Simulation summary

trigonal Sb2TeSe2 [P-3m1, #164] by HSE06 -> calculated least direct gap 0.89 eV
Cs3VTe3S [Pnma] by HSE06 -> calculated least direct gap 1.94 eV